DFT results

Crystal  Case  Method  Remark  net Bader charge on the Zr atom [e]  Total ligand charge from Bader analysis [e]  Outward atomic displacement of Zr [Å]  Shortest Zr–surface bond length [Å]  Residual coordination number of the Zr atom to the surface
fluorine-terminated m-ZrO2(-111) with a F surface density of 18.0 nm⁻²  top Zr atom (originally bonded to 6 F; already out on the surface, 6.4 Å from its lattice site) carrying 4 CH3COO (the surface has 4 F fewer), restructured surface, 1.33 nm² supercell  r²SCAN+rVV10  includes a rearrangement of the surface; the surface has many rebuilt forms, and lower ones may exist; the surface is metastable, as it has a lower form  2.81  -2.61  -0.36  2.11  2